First-principles data

* outward diffusion of O at the Al-terminated Al3Ti(110) surface, 1.4 O atoms/nm², from its most stable site 2.15 to 5 Å deep to that up to 2.15 Å deep: r²SCAN+rVV10 + harmonic transition-state theory on rescaled rev-vdW-DF2 geometries and vibrations (remark: not checked against measurements) log10 of the rate constant in s⁻¹ (200 °C) 9.7, log10 of the rate constant in s⁻¹ (300 °C) 10.2, log10 of the rate constant in s⁻¹ (400 °C) 10.5
* two-atom system of uncharged P and Ga in free space, lowest state found, referenced to the free atoms: scalar-relativistic CCSD(T) (remark: not checked against measurements) interaction energy (1.1 Å apart) 43.04 eV, interaction energy (1.2 Å apart) 27.99 eV, interaction energy (1.3 Å apart) 17.83 eV, interaction energy (1.4 Å apart) 10.88 eV, interaction energy (1.5 Å apart) 6.168 eV, interaction energy (1.6 Å apart) 3.052 eV
* initially bare (110)-oriented rutile TiO2 after replacement of 2.6 × 10¹⁴ O atoms/cm² with 2 Br per atom removed, reaction O(surface) + 2 HBr(g) → 2 Br(surface) + H2O(g), 1.15 nm² slab cell: (RPA+rSE)@PBEsol//r²SCAN+rVV10 (remark: not checked against measurements; a rebuilt layer, which a real surface needn't reach; rSE may overbind here; sensitive to the slab's thickness) mean reaction energy (from zero up to this coverage) -1.33 eV
* gaseous ZrF4(C2H4)⁺, doublet, in loosely held pieces, cation of: (ethylene)tetrafluorozirconium: ωB97X-D3(BJ) zero-point energy 1.628 eV
* bare 4H-SiC(11-20), surface C atom (bonded to 4 Si; 1.5 Å below the surface's top heavy atom; one of 8 alike): r²SCAN on r²SCAN+rVV10 geometries Bader charge of C (ground state) -2.72 e, Bader charge of C (with the core hole, counting its charge) -2.37 e
* clean RuAl(110), C atom (in C4F3; bonded to 2 C, and to Ru of the surface) of reacted hexafluorobutadiene (split into 3 × F (on Al and Ru) and C4F3 (on Al and Ru)), 1.00 nm⁻² coverage: r²SCAN on r²SCAN+rVV10 geometries (remark: other products may be lower) Bader charge of C (ground state) -0.19 e, Bader charge of C (with the core hole, counting its charge) -1.31 e, adsorbate's gain of Bader electrons with the core hole (which overstates the charge transfer) 0.77
* two-atom system of uncharged Cr and Y in free space, lowest state found, referenced to the free atoms: scalar-relativistic CCSD(T) (remark: not checked against measurements) interaction energy (1.5 Å apart) 9.375 eV, interaction energy (1.8 Å apart) 1.535 eV, interaction energy (2 Å apart) 0.335 eV, interaction energy (2.2 Å apart) 0.028 eV
* an isolated pair of neutral B and Mn atoms, lowest electronic state found, spin-unrestricted: scalar-relativistic r²SCAN expectation value of S² (0.8 Å apart) 2.01, expectation value of S² (0.9 Å apart) 2.41, expectation value of S² (1 Å apart) 2.18, expectation value of S² (1.1 Å apart) 2.14, expectation value of S² (1.2 Å apart) 2.20, expectation value of S² (1.3 Å apart) 2.36
* amorphous indium gallium zinc oxide with an atomic ratio of In:Ga:Zn = 2:3:1, O atom (bonded to 2 Ga and 1 Zn at 1.78 to 2.00 Å), defect-free, melt-quenched sample 1: HSE06 on r²SCAN geometries (remark: such values missed their lab check; a learned potential made the glass) quadrupole coupling C_Q of ¹⁷O -3.96 MHz
* gaseous CF3O, name: trifluoromethoxy radical: binary-encounter-Bethe (BEB) theory on Hartree-Fock orbitals with an ωB97M-V threshold (remark: not checked against measurements) electron energy at the peak of the ionization cross section 127 eV
* ZrO2 with the monoclinic P21/c structure, Ba acceptors on 6.25% of the cation sublattice, O-site vacancies (3.12%) providing charge compensation, εxx = εyy = 0% referred to the polar phase's (111) plane, this phase's own lowest-energy orientation, one SQS realization, Zr30Ba2O62: r²SCAN+rVV10 (remark: the monoclinic phase is strongly distorted) volume per cation site 33.73 Å³, mean in-plane stress (positive if tensile) -6.7 GPa
* the gas-phase dissociation SnCl4(NMe3) → SnCl3(NMe3) + Cl: PBE0-D3(BJ)//ωB97X-D3(BJ) (remark: not checked against measurements) bond dissociation energy at 0 K 3.25 eV
* an O vacancy near the interface of amorphous HfO2 on amorphous InGa3Zn2O8, 1.4 Å into the amorphous InGa3Zn2O8 from interface 1, at a site bonded to 2 Ga + 1 Hf: r²SCAN (remark: one site in one model; one charge is only metastable; the glass itself may hold the carrier; includes a wider rearrangement of the stack; not converged with the cell's size; a lower structure may be missing; the same calculation in HSE06 missed its lab check) transition level above valence band of amorphous InGa3Zn2O8 (+2/0) 2.34 eV
* amorphous indium gallium zinc oxide with an atomic ratio of In:Ga:Zn = 3:1:1, O atom (bonded to 1 In, 1 Ga and 1 Zn; 2.38 Å from the defect) at an O vacancy holding two H (charge 0; as two H on metals; the missing O was bonded to 1 In and 3 Zn; nearest metals Zn at 1.9 Å, Zn at 2.1 Å, In at 2.1 Å, Zn at 2.8 Å and Zn at 3.3 Å): r²SCAN (remark: such values missed their lab check; a learned potential made the glass) quadrupole coupling C_Q of ¹⁷O 4.17 MHz, field-gradient asymmetry η 0.50
* Mo(110) slab with a p(2×1) array of O adatoms in threefold-coordinated hollows (½ monolayer), Ge atom (bonded to 4 H) of intact adsorbed GeH4, 0.89 nm⁻² coverage: r²SCAN on r²SCAN+rVV10 geometries (remark: at best metastable, as a reacted form is lower) Bader charge of Ge (ground state) 1.25 e, Bader charge of Ge (with the core hole, counting its charge) 1.05 e, adsorbate's gain of Bader electrons with the core hole (which overstates the charge transfer) 0.59
* gas-phase dissociation V(vinyl)Cl3⁺ (rearranged) → VCl3 + C2H3⁺: ωB97M-V//ωB97X-D3(BJ) (remark: not checked against measurements; unsure, as CCSD(T) disagrees) dissociation energy at 0 K 2.07 eV
* a-HfO2 with a surface OH coverage of 6.7 per nm², tetrakis(dimethylamido)hafnium adsorbed on a full inhibitor layer of chlorotrimethylsilane (bound by SiMe3Cl + H* → SiC3H9* + HCl; 2.5 per nm²), in-plane cell area 1.19 nm²: r²SCAN+rVV10 (remark: one patch of a glass that a learned potential made) shortest distance from the molecule's H to the surface's Hf 3.12 Å, height of the precursor's Hf above the undisturbed layer's top heavy atom 0.7 Å, net Bader charge of the adsorbed molecule 0.01 e
* the gas-phase reaction GaCl2(NHMe) → GaCl2 + NHMe: a collision-limit estimate on r²SCAN-D4//PBE0-D3(BJ) (remark: not checked against measurements) log10 of an upper bound on the high-pressure rate constant in s⁻¹ (200 °C) -15.0, log10 of an upper bound on the high-pressure rate constant in s⁻¹ (300 °C) -9.1, log10 of an upper bound on the high-pressure rate constant in s⁻¹ (400 °C) -4.9
* reaction Ru(CH2CHCHCH2)(PhEt)* → Ru(CH2CHCHCH)(PhEt)* + H* on Ru(0001) precovered with 7.5 NH per nm², 1.59 nm² cell, PhEt: ethylbenzene: harmonic transition-state theory on rev-vdW-DF2 (remark: this method missed its lab check on clean surfaces' barriers; may be too fast, as any rise to the separated fragments isn't counted) log10 of the forward rate constant in s⁻¹ (200 °C) 8.2, log10 of the forward rate constant in s⁻¹ (300 °C) 9.2, log10 of the forward rate constant in s⁻¹ (400 °C) 9.9, log10 of the reaction probability per collision from the gas (300 °C, if the layer doesn't block it) -0.6
* gas-phase dissociation GeH2(OMe) → GeH(OMe) + H: B2GP-PLYP-D3(BJ)//ωB97X-D3(BJ) (remark: not checked against measurements) bond dissociation energy at 0 K 1.71 eV
* underdense amorphous InGaZnO4 of density 4.75 g/cm³, Zn atom (bonded to 3 O at 1.87 to 1.89 Å), defect-free, melt-quenched sample 8: HSE06 on r²SCAN geometries (remark: such values missed their lab check; a learned potential made the glass) quadrupole coupling C_Q of ⁶⁷Zn 54.7 MHz
* an O vacancy near the interface of HfO2/SiO2 on Si(001), 0.1 Å into the amorphous HfO2 from interface 2, the first interface of SiO2 with HfO2, at a site bonded to 2 Hf + 1 Si: HISS (remark: one site in one model; a nearby site is lower; a lower state of another sort isn't counted; the defect moves or rebonds away from this site; includes a wider rearrangement of the stack; not converged with the cell's size; a lower structure may be missing; the same calculation in HSE06 missed its lab check) effective correlation energy U (charge +1) -2.19 eV
* gas-phase dissociation Zn(OEt)2 → Zn(OEt) + OEt: r²SCAN-D4//ωB97X-D3(BJ) (remark: not checked against measurements; a structure keeps a stray imaginary mode) bond dissociation energy at 0 K 3.34 eV
* MeOH adsorbed on β-Si3N4(0001) with 6.0 NH2 and 6.0 NH per nm², associative (non-dissociative) adsorption at 0.67 nm⁻²: r²SCAN+rVV10 shortest hydrogen bond (O-H···N, from the adsorbate's H to the acceptor) 1.84 Å, largest change in O-H bond length on adsorption 0.028 Å, largest change in C-O bond length on adsorption -0.006 Å, largest change in C-H bond length on adsorption 0.002 Å
* t-phase ZrO2 (P42/nmc) doped with 6.25% Y (cation-site basis) and 3.12% F (anion-site basis), stress-free, Zr30Y2O62F2 SQS supercell, one configuration: r²SCAN+rVV10 (remark: not checked against measurements) Hill bulk modulus 182 GPa, Hill shear modulus 71 GPa
* Cl substituting on the Si site at the (211) twin interface in C11b-type MoSi2, areal solute density 1/0.85 nm⁻²: PBEsol (remark: not checked against measurements) Rice-Wang change in the work of separation per solute atom (negative if embrittling) (solute left where the cleavage finds it) -2.38 eV
* TiSi2 [Fddd], (010) face, outer planes as cut: Si/Si/Ti/Si at depths of 0.0/0.6/1.4/2.1 Å, axes: 4.8 × 8.3 × 8.5 Å: r²SCAN+rVV10//rev-vdW-DF2 (remark: not checked against measurements) work function 4.5 eV [lab value: TiSi2 (Fddd): work function = 3.95 eV]
* diamond cubic Si [Fd-3m], Sc on Si's site, net spin 0 μB at charge +1 and 1 μB at charge 0, in a metastable form at charge +1: HISS (remark: other motions may carry the capture; from an extrapolated curve; such barriers missed their lab check, and real ones can be far lower) Marcus capture barrier (electron capture at charge +1) 1.38 eV
* 2H-MoSe2, substitutional In impurity at the Mo site (InMo): DD-RSH-CAM (remark: this method missed its lab check) highest stable charge 0.00 e, lowest stable charge -2 e
* single sulfur atom adsorbed on the clean α-Al2O3(0001) surface, adsorbate density 0.73 nm^-2: rev-vdW-DF2//r²SCAN+rVV10 (remark: not checked against measurements) adsorption energy (negative if bound) -2.04 eV
* a-InGaO (In:Ga = 3:1), O atom (bonded to 3 In and 1 Ga; 2.70 Å from the defect) at interstitial H (charge -1; as H on metal; nearest metals In at 1.9 Å, In at 2.0 Å, Ga at 3.0 Å, In at 3.1 Å and In at 3.4 Å): r²SCAN (remark: not checked against measurements; a learned potential made the glass; usually not the lowest form at this charge; includes a lasting rearrangement of the glass; without the cell's charged background, about 0.2 eV higher per unit of positive charge; with the core hole its sign may differ) initial-state O 1s binding-energy shift (relative to its element's mean in the defect-free film) 0.55 eV, initial-state O 1s binding-energy shift (relative to the same atom without the defect) -0.04 eV
* α-cristobalite SiO2(101) with 4.9 Si-CH3 per nm², etch step (*O)3Si(CH3) + H2O(g) → (*O)2Si(CH3)(OH) + *OH (H2O breaking the Si-O back bond), 1.63 nm² cell: transition-state theory on HSE06-D3(BJ)//r²SCAN+rVV10 with a ωB97M-V cluster correction (remark: r2SCAN+rVV10 missed its lab check on barriers; a lower path may exist) log10 of the rate of crossing the barrier in s⁻¹ (from the gas at 1 Torr, per free site, 25 °C) -24.5, log10 of the rate of crossing the barrier in s⁻¹ (from the gas at 1 Torr, per free site, 250 °C) -13.3, log10 of the rate of crossing the barrier in s⁻¹ (from the gas at 1 Torr, per free site, 600 °C) -7.2, log10 of the rate constant of crossing the barrier in s⁻¹ (from the adsorbed state, 25 °C) -19.0, log10 of the rate constant of crossing the barrier in s⁻¹ (from the adsorbed state, 250 °C) -5.9, log10 of the rate constant of crossing the barrier in s⁻¹ (from the adsorbed state, 600 °C) 1.0